1. Nb2 Si2 Ta1 [P4/mbm]: DFT (LDA) (remark: doubtful: it includes the strain energy of another functional's geometry) formation energy -0.67 eV per atom
2. Ba2Ca2ZnCd [Amm2]: hybrid DFT (HSE06) (remark: doubtful: it includes the strain energy of another functional's geometry) formation energy -0.13 eV per atom
3. Ni5 Ti1 [C2/m]: TM (remark: doubtful: it includes the strain energy of another functional's geometry) formation energy -0.27 eV per atom
4. Fe2Ir [C2/m]: PET-OMat-S (machine-learned potential) formation energy -0.02 eV per atom